Calculated properties

Within HSE06 on r2SCAN geometries, a Ga atom (bonded to 4 O; 2.54 Å from the defect) at interstitial H (charge -1; as a hydroxyl; nearest metals Ga at 2.5 Å, In at 2.8 Å, Zn at 3.1 Å, Ga at 3.2 Å and Zn at 5.4 Å) in amorphous InGaZnO4 with a low mass density of 5.24 g cm⁻³ (remark: such values missed their lab check; a learned potential made the glass; it may ionize in a larger cell; metals trap two of the electrons, and in HSE06 such forms are almost never as stable as charge +1; includes a lasting rearrangement of the glass) is found to have a nuclear quadrupole coupling constant C_Q of ⁷¹Ga of 18.1 MHz.